{"formula": "gas-phase abstraction Nb((CH3)3CN)(N(CH3)2)3 + CH3 → Nb((CH3)3CN)(CH3NCH2)(N(CH3)2)2 + CH4", "xc": "transition-state theory with Eckart tunneling on PBE0-D3(BJ)//ωB97X-D3(BJ)", "remark": "not checked against measurements", "log10 of the rate constant in cm³ molecule⁻¹ s⁻¹ (100 °C, high-pressure limit)": -14.9, "log10 of the rate constant in cm³ molecule⁻¹ s⁻¹ (200 °C, high-pressure limit)": -14.5, "log10 of the rate constant in cm³ molecule⁻¹ s⁻¹ (300 °C, high-pressure limit)": -14.2, "log10 of the rate constant in cm³ molecule⁻¹ s⁻¹ (400 °C, high-pressure limit)": -14.0}
{"formula": "vapor-phase conversion of Si(OCH3)4 and NH2 into Si(OCH2)(OCH3)3 and NH3 by an abstraction mechanism", "xc": "transition-state theory with Eckart tunneling on PBE0-D3(BJ)//ωB97X-D3(BJ)", "log10 of the rate constant in cm³ molecule⁻¹ s⁻¹ (100 °C, high-pressure limit)": -14.2, "log10 of the rate constant in cm³ molecule⁻¹ s⁻¹ (200 °C, high-pressure limit)": -14.0, "log10 of the rate constant in cm³ molecule⁻¹ s⁻¹ (300 °C, high-pressure limit)": -13.8, "log10 of the rate constant in cm³ molecule⁻¹ s⁻¹ (400 °C, high-pressure limit)": -13.6}
{"formula": "gas-phase ligand exchange between RuF5 and SiH(CH3)3 to form RuHF4 and SiF(CH3)3", "xc": "transition-state theory with Eckart tunneling on PW6B95-D3(BJ)//ωB97X-D3(BJ)", "remark": "not checked against measurements; in ωB97M-V at 300 °C it's limited by collisions, so only an upper bound; overstated, as the saddle lies below the reactants", "log10 of the rate constant in cm³ molecule⁻¹ s⁻¹ (100 °C, high-pressure limit)": -9.5, "log10 of the rate constant in cm³ molecule⁻¹ s⁻¹ (200 °C, high-pressure limit)": -9.5, "log10 of the rate constant in cm³ molecule⁻¹ s⁻¹ (300 °C, high-pressure limit)": -9.4, "log10 of the rate constant in cm³ molecule⁻¹ s⁻¹ (400 °C, high-pressure limit)": -9.4}
{"formula": "gas-phase ligand exchange Rh(Me-amd)(CO)2 + SiH3N(CH3)2 → Rh(N(CH3)2)(CO)2 + SiH3N(C(CH3)(NCH3))(CH3)", "case": "Me-amd: N,N'-dimethylacetamidinate", "xc": "transition-state theory with Eckart tunneling on PW6B95-D3(BJ)//ωB97X-D3(BJ)", "remark": "not checked against measurements; in ωB97M-V at 300 °C it's limited by the products' separation, so only an upper bound", "log10 of the rate constant in cm³ molecule⁻¹ s⁻¹ (100 °C, high-pressure limit)": -24.2, "log10 of the rate constant in cm³ molecule⁻¹ s⁻¹ (200 °C, high-pressure limit)": -21.1, "log10 of the rate constant in cm³ molecule⁻¹ s⁻¹ (300 °C, high-pressure limit)": -19.3, "log10 of the rate constant in cm³ molecule⁻¹ s⁻¹ (400 °C, high-pressure limit)": -18.7}
{"formula": "vapor-phase conversion of CoCl2 and SiCl3 into CoCl and SiCl4 by an abstraction mechanism", "xc": "transition-state theory with Eckart tunneling on ωB97M-V//ωB97X-D3(BJ)", "remark": "not checked against measurements; in ωB97M-V at 300 °C it's limited by collisions, so only an upper bound; overstated, as the saddle lies below the reactants", "log10 of the rate constant in cm³ molecule⁻¹ s⁻¹ (100 °C, high-pressure limit)": -9.6, "log10 of the rate constant in cm³ molecule⁻¹ s⁻¹ (200 °C, high-pressure limit)": -9.5, "log10 of the rate constant in cm³ molecule⁻¹ s⁻¹ (300 °C, high-pressure limit)": -9.5, "log10 of the rate constant in cm³ molecule⁻¹ s⁻¹ (400 °C, high-pressure limit)": -9.4}
{"formula": "NiCl2 + SiF2 → Ni(SiClF2)Cl (insertion, gas phase)", "xc": "transition-state theory with Eckart tunneling on CCSD(T)//ωB97X-D3(BJ)", "remark": "the same calculation in ωB97M-V missed its lab check on rates; in ωB97M-V at 300 °C it's limited by collisions, so only an upper bound; needs a change of spin, so may be far slower; overstated, as the saddle lies below the reactants; may be far slower at low pressure; its basis overbinds saddles with such heavy atoms, so the barrier is probably too low", "log10 of the rate constant in cm³ molecule⁻¹ s⁻¹ (100 °C, triplet path, high-pressure limit)": -9.5, "log10 of the rate constant in cm³ molecule⁻¹ s⁻¹ (200 °C, triplet path, high-pressure limit)": -9.4, "log10 of the rate constant in cm³ molecule⁻¹ s⁻¹ (300 °C, triplet path, high-pressure limit)": -9.4, "log10 of the rate constant in cm³ molecule⁻¹ s⁻¹ (400 °C, triplet path, high-pressure limit)": -9.4}
{"formula": "homogeneous gas-phase protolytic reaction between TaCl5 and PH3 producing Ta(PH2)Cl4 and HCl", "xc": "transition-state theory with Eckart tunneling on ωB97M-V//ωB97X-D3(BJ)", "remark": "this method missed its lab check on rates", "log10 of the rate constant in cm³ molecule⁻¹ s⁻¹ (100 °C, high-pressure limit)": -27.0, "log10 of the rate constant in cm³ molecule⁻¹ s⁻¹ (200 °C, high-pressure limit)": -24.1, "log10 of the rate constant in cm³ molecule⁻¹ s⁻¹ (300 °C, high-pressure limit)": -22.1, "log10 of the rate constant in cm³ molecule⁻¹ s⁻¹ (400 °C, high-pressure limit)": -20.7}
{"formula": "homogeneous gas-phase protolytic reaction between BCl3 and CH3C(O)OH producing BCl2OC(CH3)(O) and HCl", "xc": "transition-state theory with Eckart tunneling on ωB97M-V//ωB97X-D3(BJ)", "remark": "this method missed its lab check on rates; overstated, as the saddle lies below the reactants", "log10 of the rate constant in cm³ molecule⁻¹ s⁻¹ (100 °C, high-pressure limit)": -12.5, "log10 of the rate constant in cm³ molecule⁻¹ s⁻¹ (200 °C, high-pressure limit)": -12.9, "log10 of the rate constant in cm³ molecule⁻¹ s⁻¹ (300 °C, high-pressure limit)": -13.2, "log10 of the rate constant in cm³ molecule⁻¹ s⁻¹ (400 °C, high-pressure limit)": -13.3}
{"formula": "gas-phase abstraction Ru(cod)(CO)3 + CH3 → Ru(cyclo[CH2CH2CHCHCH2CHCHCH])(CO)3 + CH4", "case": "cod: 1,5-cyclooctadiene", "xc": "transition-state theory with Eckart tunneling on PBE0-D3(BJ)//ωB97X-D3(BJ)", "remark": "not checked against measurements", "log10 of the rate constant in cm³ molecule⁻¹ s⁻¹ (100 °C, high-pressure limit)": -15.1, "log10 of the rate constant in cm³ molecule⁻¹ s⁻¹ (200 °C, high-pressure limit)": -14.7, "log10 of the rate constant in cm³ molecule⁻¹ s⁻¹ (300 °C, high-pressure limit)": -14.5, "log10 of the rate constant in cm³ molecule⁻¹ s⁻¹ (400 °C, high-pressure limit)": -14.3}
{"formula": "homogeneous gas-phase protolytic reaction between GeCl(OH)3 and H2O producing Ge(OH)4 and HCl", "xc": "transition-state theory with Eckart tunneling on PBE0-D3(BJ)//ωB97X-D3(BJ)", "remark": "the same calculation in ωB97M-V missed its lab check on rates", "log10 of the rate constant in cm³ molecule⁻¹ s⁻¹ (100 °C, high-pressure limit)": -20.9, "log10 of the rate constant in cm³ molecule⁻¹ s⁻¹ (200 °C, high-pressure limit)": -19.6, "log10 of the rate constant in cm³ molecule⁻¹ s⁻¹ (300 °C, high-pressure limit)": -18.8, "log10 of the rate constant in cm³ molecule⁻¹ s⁻¹ (400 °C, high-pressure limit)": -18.1}
{"formula": "gas-phase oxygen atom transfer reaction NiCl2 + N2O → NiOCl2 + N2", "xc": "transition-state theory with Eckart tunneling on CCSD(T)//ωB97X-D3(BJ)", "remark": "the same calculation in ωB97M-V missed its lab check on rates; needs a change of spin, so may be far slower; a path in another spin may be far faster; a far lower saddle may exist; its basis overbinds saddles with such heavy atoms, so the barrier is probably too low", "log10 of the rate constant in cm³ molecule⁻¹ s⁻¹ (100 °C, quintet path, high-pressure limit)": -49.4, "log10 of the rate constant in cm³ molecule⁻¹ s⁻¹ (200 °C, quintet path, high-pressure limit)": -41.2, "log10 of the rate constant in cm³ molecule⁻¹ s⁻¹ (300 °C, quintet path, high-pressure limit)": -35.8, "log10 of the rate constant in cm³ molecule⁻¹ s⁻¹ (400 °C, quintet path, high-pressure limit)": -32.0}
{"formula": "the gas-phase abstraction ScCl3 + GeH3 → ScCl2 + GeH3Cl", "xc": "transition-state theory with Eckart tunneling on CCSD(T)//ωB97X-D3(BJ)", "remark": "not checked against measurements; in ωB97M-V at 300 °C it's limited by the products' separation, so only an upper bound; overstated, as the saddle lies below the reactants; its basis overbinds saddles with such heavy atoms, so the barrier is probably too low", "log10 of the rate constant in cm³ molecule⁻¹ s⁻¹ (100 °C, high-pressure limit)": -25.2, "log10 of the rate constant in cm³ molecule⁻¹ s⁻¹ (200 °C, high-pressure limit)": -22.0, "log10 of the rate constant in cm³ molecule⁻¹ s⁻¹ (300 °C, high-pressure limit)": -19.8, "log10 of the rate constant in cm³ molecule⁻¹ s⁻¹ (400 °C, high-pressure limit)": -18.3}
{"formula": "gas-phase reaction Hf(CH3O)3Cp + SiH(OSiH3)3 → HfH(CH3O)3 + Si(OSiH3)3(cyclo[CHCHCHCHCH])", "case": "second reactant: a molecular model of a hydride; surface modeled: silica", "xc": "transition-state theory with Eckart tunneling on ωB97M-V//ωB97X-D3(BJ)", "remark": "not checked against measurements; another of the model's groups binds in the highest saddle, which may lie too low", "log10 of the rate constant in cm³ molecule⁻¹ s⁻¹ (100 °C, high-pressure limit)": -31.8, "log10 of the rate constant in cm³ molecule⁻¹ s⁻¹ (200 °C, high-pressure limit)": -28.7, "log10 of the rate constant in cm³ molecule⁻¹ s⁻¹ (300 °C, high-pressure limit)": -26.7, "log10 of the rate constant in cm³ molecule⁻¹ s⁻¹ (400 °C, high-pressure limit)": -25.2}
{"formula": "the gas-phase protolysis Al(CH3)2F + HF → Al(CH3)F2 + CH4", "xc": "transition-state theory with Eckart tunneling on r²SCAN-D4//ωB97X-D3(BJ)", "remark": "the same calculation in ωB97M-V missed its lab check on rates; overstated, as the saddle lies below the reactants", "log10 of the rate constant in cm³ molecule⁻¹ s⁻¹ (100 °C, high-pressure limit)": -9.3, "log10 of the rate constant in cm³ molecule⁻¹ s⁻¹ (200 °C, high-pressure limit)": -9.6, "log10 of the rate constant in cm³ molecule⁻¹ s⁻¹ (300 °C, high-pressure limit)": -10.0, "log10 of the rate constant in cm³ molecule⁻¹ s⁻¹ (400 °C, high-pressure limit)": -10.4}
{"formula": "homogeneous gas-phase protolytic reaction between IrClF5 and HCl producing IrCl2F4 and HF", "xc": "transition-state theory with Eckart tunneling on r²SCAN-D4//ωB97X-D3(BJ)", "remark": "the same calculation in ωB97M-V missed its lab check on rates; one step's saddle wasn't found in DFT; strong spin-orbit coupling is left out", "log10 of the rate constant in cm³ molecule⁻¹ s⁻¹ (100 °C, high-pressure limit)": -30.2, "log10 of the rate constant in cm³ molecule⁻¹ s⁻¹ (200 °C, high-pressure limit)": -26.3, "log10 of the rate constant in cm³ molecule⁻¹ s⁻¹ (300 °C, high-pressure limit)": -23.8, "log10 of the rate constant in cm³ molecule⁻¹ s⁻¹ (400 °C, high-pressure limit)": -22.0}
{"formula": "the gas-phase protolysis MoO2(acac)2 + (CH3)3CNH2 → MoO2((CH3)3CNH)(acac) + Hacac", "case": "Hacac: acetylacetone (enol), acac: acetylacetonate", "xc": "transition-state theory with Eckart tunneling on PBE0-D3(BJ)//ωB97X-D3(BJ)", "remark": "the same calculation in ωB97M-V missed its lab check on rates", "log10 of the rate constant in cm³ molecule⁻¹ s⁻¹ (100 °C, high-pressure limit)": -18.1, "log10 of the rate constant in cm³ molecule⁻¹ s⁻¹ (200 °C, high-pressure limit)": -17.8, "log10 of the rate constant in cm³ molecule⁻¹ s⁻¹ (300 °C, high-pressure limit)": -17.5, "log10 of the rate constant in cm³ molecule⁻¹ s⁻¹ (400 °C, high-pressure limit)": -17.3}